Calculated properties

Calculations on Ga diffusion along the Σ5 (310)[001] symmetric tilt grain boundary in fcc Rh with RPBE (remark: the same calculation in r2SCAN missed its lab check) yield a ΔE_sub of Ga relative to the most stable Ga state there of 0.00 eV, a substitutional gallium–rhodium vacancy pair energy relative to the most stable gallium state there of 1.12 eV and an E(Ga interstitial or interstitialcy) − E(most stable Ga state there) of 0.55 eV.